Computed values

crystal; system; method; remark; result
3C-SiC:Sb (F-43m, [Sb] = 1.5×10²¹ cm⁻³, 3.12% of C sites); periodic array of neutral dopants, at the undoped r2SCAN lattice, no spin-orbit coupling; TASK on r²SCAN geometries; not checked against measurements; n/ND 1
lithium–palladium neutral-atom pair in isolation; lowest electronic state found, relative to the separate atoms; scalar-relativistic Hartree-Fock; not checked against measurements; "energy relative to the separated atoms at R = 0.35 Å 820.3 eV; energy relative to the separated atoms at R = 0.4 Å 574.1 eV; energy relative to the separated atoms at R = 0.45 Å 411.0 eV; energy relative to the separated atoms at R = 0.5 Å 301.0 eV; energy relative to the separated atoms at R = 0.6 Å 171.6 eV; energy relative to the separated atoms at R = 0.7 Å 103.5 eV"
gaseous WF5(SMe); name: pentafluoro(methanethiolato)tungsten; ωB97X-D3(BJ); -; largest F–W–S bond angle 175 degrees
Si(100)-(2×1), with one F on each dimer atom; "etch step (*Ge)2(*GeF)SiF + HF(g) → (*Ge)2SiF2 + *GeHF (HF breaking the Si-Ge dimer bond; Ge in place of three of the site's Si neighbours), 1.18 nm² cell"; HSE06-D3(BJ)//r²SCAN+rVV10; r2SCAN+rVV10 missed its lab check on barriers; "barrier height measured from the adsorbed state 1.42 eV; TS energy relative to separated reactants 1.07 eV; backward reaction barrier 2.47 eV"